Calculated properties

Compound  Symmetry  Theory  Remark  Mean electron mass [m_e]
Ba₂MgO₃  Immm  PBEsol  -  0.51
ordered Ga₀.₈Al₀.₂Sb  I-4  mTASK  -  0.06
Ac2AlInTe4  Pm  TM  -  0.31
MnAlSi  I4mm  r2SCAN  doubtful  1.03
Fr₄K₂I₅Br  C2/m  r2SCAN  -  0.34
Sr₃Ga₂O₆  I4/mmm  r2SCAN  -  0.38
Ba₂CdCaSe₄  P2/m  PBEsol  -  0.17
Rb₂Zn₂OSeS  Cm  LDA  -  0.22
Bi₇SbO₁₂  P1  r2SCAN+D3(BJ)  -  0.58
CaZrP2O8  P-3m1  PBEsol  -  0.70
Sr₄OSe₃  P4/mmm  PBEsol  -  0.42
Al₆PAs₅  C222  r2SCAN+D3(BJ)-ATM  -  0.31
MgBe₃Se₄  P6₃mc  PBEsol  -  0.47
Na₂AcLaSe₄  P2/m  PBEsol  doubtful  0.55
RaBe2AsP  Cmcm  PBEsol  doubtful: the gap is so narrow that the bands may be inverted  0.48
RbSrH₂F  P4/mmm  r2SCAN-L  -  0.52
GaAl4Sb5  I-4  MN15-L  doubtful  0.32
CsPbTlCl₆  P312  PBEsol  -  1.70
CsRbK2CdAs2  R3m  SCAN+rVV10  -  0.27
Hg₂AgAlTe₄  I-42m  MVS  -  0.15
Sc₄GeO₈  C2/m  PBEsol  -  0.82
CaSb₂ZrO₆  R3  r2SCAN  doubtful  0.73
AlNbO₄  Cmmm  AM05  -  0.85
CaPtH₄  Immm  LDA  -  0.21
Ba2TeSe2S  P1  optB88-vdW  doubtful: the gap is so narrow that the bands may be inverted  0.08
Cd₃Sc₃Sb₃SeS₂  Cm  r2SCAN  -  0.23
TaVPt₂Al₂  P-4m2  HSEsol+SOC  -  0.27
Al₂CO  P-4m2  LMBJ  -  0.33
AcInS₂  P2₁/m  PBEsol  doubtful  0.45
NaLi₂AgI₄  I-42m  AK13  doubtful  2.47
CdBe₅S₅Se  P3m1  r2SCAN+D3(BJ)  -  0.85
SrY₂O₄  Fd-3m  PBEsol  -  0.44